Q: What does HSE06 give for Sc4AuC2P (space group P-6m2)?
A: The computed E_gap is 0.00 eV.

Task: estimate the r2SCAN+rVV10 shifted to the HSE06 gap result for K2TlRhCl8 (space group P2/m).
Answer: computed onset–gap separation (E_onset − E_gap) 0.17 eV, direct absorption edge (α = 10 μm⁻¹) 3.28 eV, α_direct at λ = 589 nm 0.00 per μm and ideal solar cell efficiency for a 0.5 μm thick absorber with direct absorption only 9.5 %

Q: What does r²SCAN give for Zr4NbAu3 (space group P4/mmm)?
A: The real part of the dielectric constant at a wavelength of 633 nm is -6.3 and the imaginary part of the dielectric function at 633 nm is 15.

Task: estimate the r2SCAN+U result for Ca2MnCr2O8·2H2O (space group P-1).
Answer: ΔH_f -2.02 eV per atom

Task: estimate the r2SCAN+rVV10 result for C32H22CuF2N6S4 (space group C2/m).
Answer: computed minimum vertical gap between the valence and conduction bands 1.07 eV

Q: What does r2SCAN+rVV10 give for K4Ce3PmS8 (space group R-3m)?
A: The M_tot (excl. Pm 4f) is 3 μB per formula unit and the magnetization μ_0M (Pm-4f moments not included) is 0.079 T.

Q: What does r²SCAN give for Mg5Ni (space group C2/m)?
A: The Mg–Ni nearest-neighbor distance is 2.60 Å and the nearest-neighbour Mg–Mg distance is 2.97 Å.

Task: estimate the r²SCAN result for Hf4FeCu3 (space group Pmmm).
Answer: stiffness matrix element C44 30.5 GPa, stiffness matrix element C55 55.7 GPa and stiffness matrix element C66 52.1 GPa

Task: estimate the r²SCAN result for thortveitite-type Cd2As2O7 (space group C2/m).
Answer: hole mass along the b-axis 1.0 m_0, effective mass of holes in a direction inclined at 19° to [101] 1.4 m_0 and effective mass of holes in a direction inclined at 2° to [10−1] 8.9 m_0

Q: What does r²SCAN give for Ca2LaIr (space group Pnma)?
A: The ⟨V_Bader⟩(Ca) is 18.1 Å3, the ⟨V_Bader⟩(La) is 39.4 Å3 and the ⟨V_Bader⟩(Ir) is 47.5 Å3.

Task: estimate the r²SCAN result for Rb4Au3Cd (space group Pmm2).
Answer: Im ε_inter at ħω = 3 eV 5.0 and Im ε_inter at ħω = 5 eV 3.0

Q: What does r²SCAN give for Sc2Ru5ZnB2 (space group P4/mbm)?
A: The electric field gradient V_zz at Sc is 2.44 ×10²¹ V/m², the η_Q(Sc) is 0.87, the magnitude of the Sc quadrupole coupling constant is 13.0 MHz, the frequency of the uppermost Sc NQR line is 2.55 MHz, the electric field gradient V_zz at Zn is 0.64 ×10²¹ V/m² and the η_Q(Zn) is 0.00.

Q: What does r²SCAN give for RbRhTeO6 (space group P312)?
A: The in-plane electron effective mass m*_ab is 20 m_0 and the electron m* (∥ c) is 23 m_0.

Q: What does r²SCAN give for BaSr2IrO5 (space group Immm)?
A: The shear modulus is 61.4 GPa, the Young's modulus (Y) is 158 GPa, the Poisson ratio (ν) is 0.29, the mass density is 7.10 g/cm^3, the bulk modulus (K) is 122 GPa and the universal anisotropy index A^U is 1.1.

Task: estimate the r²SCAN result for MnNiPd14 (space group P4/mmm).
Answer: D(E_F) 1.05 per eV per atom

Task: estimate the r²SCAN result for Ag3Te2Se (space group Immm).
Answer: total DOS at the Fermi energy calculated with SOC 0.54 per eV per atom

Task: estimate the r2SCAN+SOC result for Na2Mg2WO6 (space group C2/m).
Answer: energy separation of the spin-split valence bands 0.00 meV, k-linear spin-splitting coefficient of the valence band 0.00 eV Å, conduction band spin-splitting energy 0.00 meV and CB spin-splitting coefficient α 0.00 eV Å

Task: estimate the r²SCAN result for YRhZn (space group P-62m).
Answer: Y 4d projected DOS at the Fermi level (states/eV per Y atom) 0.58, Rh 4d projected DOS at the Fermi level (states/eV per Rh atom) 0.30 and Zn 3d projected DOS at the Fermi level (states/eV per Zn atom) 0.008

Task: estimate the r2SCAN+U+rVV10 result for CeVI6 (space group P-31m).
Answer: ⟨V_Bader⟩(Ce) 20.3 Å3, ⟨V_Bader⟩(V) 12.9 Å3 and ⟨V_Bader⟩(I) 47.8 Å3

Task: estimate the r2SCAN+rVV10 result for Sr2RhAs (space group P2_1/m).
Answer: ⟨V_Bader⟩(Sr) 21.1 Å3, ⟨V_Bader⟩(Rh) 32.3 Å3 and ⟨V_Bader⟩(As) 33.1 Å3

Q: What does r²SCAN give for Ca19Ag8N7 (space group Fm-3m)?
A: The mean atoms-in-molecules (AIM) charge on Ca is 1.33 e, the mean atoms-in-molecules (AIM) charge on Ag is -1.37 e and the mean atoms-in-molecules (AIM) charge on N is -2.03 e.

Task: estimate the r2SCAN+U shifted to the HSE06 gap result for Sr3LaMn2Ti2O12 (space group P1).
Answer: refractive index (589 nm, 37° from c) 2.39, n (λ = 589 nm, E at 49° to a) 2.48 and index of refraction at 44° to the b-axis for a wavelength of 589 nm 3.08

Task: estimate the r²SCAN result for La2PtZn5 (space group Cmcm).
Answer: unscreened Drude plasma energy 3.10 eV, lowest principal unscreened plasma frequency 2.40 eV, lowest volume plasmon energy E_p 12.70 eV, LSPR quality factor −ε′/ε″ (λ = 633 nm) 0.63, solar absorptivity of the opaque material 33 % and daylight transmittance of a 10 nm film 30 %

Q: What does r2SCAN+rVV10 give for C20H12Cl4N2O2 (space group P-1)?
A: The stiffness matrix element C24 is 1.8 GPa, the stiffness matrix element C25 is -0.5 GPa, the stiffness matrix element C26 is 0.2 GPa, the stiffness matrix element C34 is 4.7 GPa, the stiffness matrix element C35 is -17.8 GPa and the stiffness matrix element C36 is -3.1 GPa.

Q: What does r²SCAN give for La3IrGe3 (space group C2/m)?
A: The D(E_F) is 0.64 per eV per atom.

Q: What does r²SCAN give for LaNiIrSn2 (space group P4/nmm)?
A: The number of electrons in occupied 5d states per La atom is 2.2, the normalized first moment of the occupied La 5d projected density of states about E_F is -2.57 eV, the number of electrons in occupied 4f states per La atom is 0.2, the normalized first moment of the occupied La 4f projected density of states about E_F is -1.77 eV, the number of electrons in occupied 3d states per Ni atom is 8.9 and the normalized first moment of the occupied Ni 3d projected density of states about E_F is -1.85 eV.

Q: What does r2SCAN+U give for CaCoGe2O6 (space group C2/c)?
A: The stiffness matrix element C46 is 6.9 GPa.

Task: estimate the r²SCAN result for TaW4 (space group I4/m).
Answer: bulk modulus B_0 296 GPa

Task: estimate the r²SCAN result for Mg5Zn12Ga2 (space group C2/m).
Answer: maximum ρλ over the transport axes 15.1 ×10⁻¹⁶ Ω m²

Task: estimate the r2SCAN+rVV10 result for Ba2GeS5 (space group Cm).
Answer: bulk modulus B_0 36 GPa

Task: estimate the r2SCAN+rVV10 result for FrK3Te2 (space group Pmc21).
Answer: K–Te nearest-neighbor distance 3.37 Å and Fr–Te nearest-neighbor distance 3.84 Å

Q: What does r²SCAN give for Ca2OsIO6 (space group C2/m)?
A: The number of electrons in occupied 5d states per Os atom is 4.8, the mean energy of the filled osmium 5d states measured from the valence band edge is -6.11 eV, the number of electrons in occupied 5p states per I atom is 4.4, the mean energy of the filled iodine 5p states measured from the valence band edge is -2.74 eV, the number of electrons in occupied 2p states per O atom is 4.9 and the mean energy of the filled oxygen 2p states measured from the valence band edge is -3.65 eV.